ScAgCu2F8 in I-4, +2.4% biaxial strain in the (001) plane / PBE0 / calculated band gap Eg 3.92 eV